First-principles data

According to TM, a (010)-oriented surface of monoclinic Ta$_2$W$_2$C$_3$Si in C2/m, no. 12 (7.7 Å slab) (remark: doubtful: it includes the strain energy of another functional's geometry) has an E$_{surf}$ of 2.7 J m⁻².
At the hybrid DFT (HSE06) level, monoclinic Ca$_2$Cu$_3$Ga$_2$ in C2/m, no. 12 shows an electronic DOS in a window of about ±0.4 eV centered on the Fermi energy of 0.339 states/eV per atom.
According to DFT (PBEsol), a Nb-on-Ti substitution in tetragonal TiPtNiZn in I$\bar{4}$m2, no. 119 (substitution level 1/8) has a substitutional energy of 1.1 eV.
According to DFT (r2SCAN), a Cr-on-Si substitution in trigonal titanium disilicide in P3$_2$12, no. 153 (substitution level 1/18) has an electronic DOS in a window of about ±0.4 eV centered on the Fermi energy of 0.469 states/eV per atom.
At the hybrid DFT (HSE06) level, an As-on-S substitution in tetragonal Ag$_2$MnGeS$_4$ in I$\bar{4}$, no. 82 (substitution level 1/16) (remark: doubtful: it includes the strain energy of another functional's geometry) shows a substitutional energy of 2.0 eV.
According to vdW-DF-cx, the (10-10) surface of MgCd3Zn2S6 in P31m (6.0 Å film) has an ionization potential (IP) of 6.3 eV.
According to DFT (PBEsol), the (001) surface of MoIr2 in I41/amd (5.8 Å film) has a work function φ of 5.0 eV.
According to rev-vdW-DF2, neutral Y on the Cu site in tetragonal Y$_2$Ni$_4$CuP$_3$ in P$\bar{4}$m2, no. 115 (40 atoms per supercell) has an electronic DOS in a window of about ±0.4 eV centered on the Fermi energy of 0.506 states/eV per atom.
According to r2SCAN+rVV10, a neutral Cd vacancy (site 2 of 2) in rhombohedral CdSbO$_3$ in R3, no. 146 (30 atoms per supercell) (remark: doubtful) has a total spin magnetic moment of the cell of 0.250 Bohr magnetons and a largest atomic spin magnetic moment of 0.040 Bohr magnetons.
According to DFT-LDA, the (010) surface of Tl2Cu2ZrS4 in C2/m (7.4 Å film) has a CBM depth below vacuum of 3.9 eV.
According to DFT (r2SCAN), a neutral Ti vacancy in Ti6N in P-31m (28-atom cell) has an electronic DOS in a window of about ±0.4 eV centered on the Fermi energy of 0.915 states/eV per atom.
At the DFT (PBEsol) level, VB3 in C2/m shows a Debye temperature from elastic wave velocities of 1231 K.
At the r2SCAN+D3(BJ) level, a (11$\bar{2}$0)-oriented surface of trigonal MgYCuP$_2$ in P3m1, no. 156 (8.0 Å slab) shows an ionization potential (IP) of 3.9 eV.
At the DFT (PBEsol) level, a neutral Zn vacancy (12-fold site) in hexagonal ScZn$_2$ in P6$_3$/mmc, no. 194 (36-atom supercell, Zn-rich conditions) shows a defect formation enthalpy ΔH$_f$ of 1.6 eV.
At the hybrid DFT (HSE06) level, the (11-20) surface of CdIn4As4Se in R3m (6.5 Å film) shows an E$_{surf}$ of 0.5 J m⁻².
At the TASK level, a sheet of Hf3Ti2Se8Te2 in Cm (2 layers) (remark: doubtful) shows a work function φ of 5.1 eV.